ordered SnS$_{0.4}$Te$_{0.6}$ [Cm, monoclinic] | TPSS (remark: doubtful: the gap is so narrow that the bands may be inverted) | m$_e$* 0.16 m_e
Pb$_4$CdHgS$_4$Se$_2$ [P1, triclinic] | WC | m$_e$* 0.24 m_e